Calculated properties

With DFT-r2SCAN, we obtain for SnGeSi4 (P3m1) (ε = +1.6% along [0001], all other strain components zero) a lowest optical phonon at the zone centre (negative if imaginary) of 42.85 cm⁻¹.

Calculations on AlGa2As3 (P3m1) (biaxial ε∥ = +2.4%, (0001) plane) with DFT-PBEsol yield a lowest optical phonon at the zone centre (negative if imaginary) of 37.85 cm⁻¹.

With DFT-r2SCAN, we obtain for GaIn3PSb3 (R3m) (pressure: 0.5 GPa) a lowest optical phonon at the zone centre (negative if imaginary) of 29.67 cm⁻¹.

With r²SCAN+D3(BJ), we obtain for KNaCdSe2 (I-4m2) (on the lattice of KNaCdTe2) a lowest optical phonon at the zone centre (negative if imaginary) of -37.59 cm⁻¹, a mean electronic relative permittivity of 4.476 and a long-wavelength refractive index (mean over directions) of 2.116.